With HSE06, we obtain for ThTiO4 (space group I41/amd) a net magnetic moment μ of 0.00 μ_B/atom.
With r2SCAN, we obtain for Hf6Ir8Be8Si7 (space group Fm-3m) a net magnetic moment μ of 0.00 μ_B/atom.
With HSE06, we obtain for rock-salt AgF a net magnetic moment μ of 0.00 μ_B/atom.
With r2SCAN+U, we obtain for Tl2FePdF6 (space group P4/mmm) a net magnetic moment μ of 0.00 μ_B/atom.
With r2SCAN+D4, we obtain for NbSe2I2 (space group C2/m) a net magnetic moment μ of 0.00 μ_B/atom.
Calculations on Mo3BC (space group Cmcm) with r2SCAN yield a net magnetic moment μ of 0.00 μ_B/atom.
Calculations on CsCoO2 (space group Cmcm) with r2SCAN+rVV10 yield a net magnetic moment μ of 0.00 μ_B/atom.
Calculations on LuAsTe (space group P4/nmm) with r2SCAN+rVV10 yield a net magnetic moment μ of 0.00 μ_B/atom.
With PBE, we obtain for Ca2CrF6 (space group Cmmm) a net magnetic moment μ of 0.00 μ_B/atom.
Calculations on Si2H3IF4 (space group R3m) with r2SCAN+D4 yield a net magnetic moment μ of 0.00 μ_B/atom.
Calculations on MgRuSn4 (space group I4/mcm) with rev-vdW-DF2 yield a net magnetic moment μ of 0.00 μ_B/atom.
With r2SCAN+rVV10, we obtain for AuGaTe2 (space group Ibam) a net magnetic moment μ of 0.00 μ_B/atom.
With r2SCAN+rVV10, we obtain for YCu2Br6 (space group C2/m) (remark: the magnetic order is undecided) a net magnetic moment μ of 0.11 μ_B/atom.
Calculations on Rb2NiAs2 (space group Cmcm) with r2SCAN yield a net magnetic moment μ of 0.00 μ_B/atom.
With r2SCAN, we obtain for BeB2O4 (space group Pna2_1) a net magnetic moment μ of 0.00 μ_B/atom.
Calculations on CsGa27Ge25Te26 (space group P3) with r2SCAN+rVV10 yield a net magnetic moment μ of 0.00 μ_B/atom.
Calculations on GaSCl (space group Pmn2_1) with PBE yield a net magnetic moment μ of 0.00 μ_B/atom.
Calculations on CaLa2TiO6 (space group P21/c) with r2SCANh yield a net magnetic moment μ of 0.00 μ_B/atom.
Calculations on ZrNi4Sn (space group F-43m) with PBEsol yield a net magnetic moment μ of 0.00 μ_B/atom.
With r2SCAN+U, we obtain for KCrTiF6 (space group P4mm) a net magnetic moment μ of 0.00 μ_B/atom.
Calculations on Cs3NiO2(O2)2 (space group C2) with r2SCAN+U yield a net magnetic moment μ of 0.00 μ_B/atom.
With r2SCAN, we obtain for Lu2TaO4(AsO4) (space group I-4m2) a net magnetic moment μ of 0.00 μ_B/atom.
With r2SCAN, we obtain for NaY(CO3)2 (space group P-31c) a net magnetic moment μ of 0.00 μ_B/atom.
Calculations on RbNa2I3 (space group P-3m1) with PBE yield a net magnetic moment μ of 0.00 μ_B/atom.